{"compound": "GaAlN2", "space_group": "R3m", "system": "R3m order with 25% unlike pairs", "method": "PBEsol", "ΔE relative to the R3m ordered structure (38% unlike pairs) [meV per atom]": 0.445}